1. As substituting for Si at the Σ5 (001) twist grain boundary in diamond-cubic Si, charge +1, one solute atom per 1.48 nm²: PBEsol (remark: not checked against measurements; no finite-size charge correction) energy change on moving the solute from a substitutional site in bulk Si to the most stable segregation site -0.24 eV